Computed values

## Au<sub>2</sub>Ca<sub>2</sub>PSb [No. 156], substitutional tellurium impurity at the antimony site, 1 in 9
SOGGA11 results
remark: doubtful
average DOS within approximately ±0.4 eV of the Fermi level: 0.268 states/eV per atom

## VMnCoSi [F-43m]
BEEF-vdW results
average DOS within approximately ±0.4 eV of the Fermi level: 0.779 states/eV per atom
spin polarization P close to the Fermi level: 57.69 %
max. atomic spin moment m<sub>s</sub>: 0.696 Bohr magnetons